DFT results

Formula  Case  Functional  Remark  Surface density of contacts between the film's Ti and the electrode's O [per nm²]  d_min(Ti_film–O_electrode) [Å]  Average Ti(film)–O(electrode) bond length [Å]  Surface density of contacts between the film's O and the electrode's Sr [per nm²]  d_min(O_film–Sr_electrode) [Å]  Average O(film)–Sr(electrode) bond length [Å]
tetragonal PbTiO3(001) film (space group P4mm) between two short-circuited SrO-terminated SrRuO3(001) electrodes  17 cation planes thick, ending in TiO2, cubic perovskite SrRuO3 strained to fit the film, abrupt single-domain model, with Hf in place of all the outermost cations at its top interface, polarized away from the top interface, at the interface that the polarization points toward  r²SCAN+rVV10  not checked against measurements  6.6  1.81  1.81  26.6  2.97  2.97